BiInS2 (space group R-3m, #166) by r²SCAN + spin-orbit coupling (remark: The undoped crystal's own electrons and holes change the coefficient by 10 μV/K or more up to 10²¹ per cm³ at 300 K, up to 10²¹ at 600 K and up to 10²¹ at 900 K, and the second set's often at heavier doping and lower temperature too. Those values, of which some even have their sign reversed, hang on the overlap, and on giving electrons and holes the same relaxation time. r2SCAN can close a real gap. HSE06 gives these bands no gap) -> σ_aa/τ at zero doping and T = 300 K 450 ×10¹⁸ per Ω m s, σ_aa/τ at zero doping and T = 600 K 440 ×10¹⁸ per Ω m s, σ_aa/τ at zero doping and T = 900 K 440 ×10¹⁸ per Ω m s, undoped electrical conductivity over relaxation time along the c axis at room temperature 6.7 ×10¹⁸ per Ω m s, undoped electrical conductivity over relaxation time along the c axis at 600 K 7.1 ×10¹⁸ per Ω m s, undoped electrical conductivity over relaxation time along the c axis at 900 K 8.1 ×10¹⁸ per Ω m s
Er2ZnS4 (space group Pnma) by r²SCAN -> static dielectric constant 13
1T-PtS2 (space group P-3m1) by r²SCAN+rVV10 -> pressure coefficient of the highest-frequency mode 2.7 cm-1/GPa, γ_i of the highest-frequency mode 0.18, minimum phonon Gruneisen parameter with a low-frequency cutoff of 50 cm-1 -0.01, bulk modulus B 24 GPa
YbCl2 (space group Pbca, #61), T = 300 K by r²SCAN -> frequency ω at which the normalized cumulative κ_L reaches 50% 30 1/cm, frequency ω at which the normalized cumulative κ_L reaches 90% 81 1/cm
FeTh2Se5 (space group C2/c, #15) by r²SCAN -> vibrational free energy F_vib at T = 50 K 22 meV/atom, vibrational free energy F_vib at T = 100 K 16 meV/atom, vibrational free energy F_vib at T = 200 K -9 meV/atom, vibrational free energy F_vib at T = 298 K -45 meV/atom, vibrational free energy F_vib at T = 600 K -202 meV/atom, vibrational free energy F_vib at T = 1000 K -469 meV/atom
Zr5Si4 (space group P41212, #92), T = 600 K by r²SCAN -> frequency at which the normalised accumulated lattice thermal conductivity for 100 nm crystallites reaches 50% 72 1/cm, frequency at which the normalised accumulated lattice thermal conductivity for 100 nm crystallites reaches 90% 113 1/cm
CsAu3S2 (space group P-3m1, #164), T = 300 K by r²SCAN+rVV10 -> κ_ph ∥ a 0.76 W/(m·K), b-axis lattice thermal conductivity 0.76 W/(m·K), lattice thermal conductivity along the c axis 0.44 W/(m·K)
Mn2ZrSnO6 (space group R3) by r²SCAN+U -> manganese phonon band centre 187 1/cm, zirconium phonon band centre 221 1/cm, tin phonon band centre 211 1/cm, oxygen phonon band centre 415 1/cm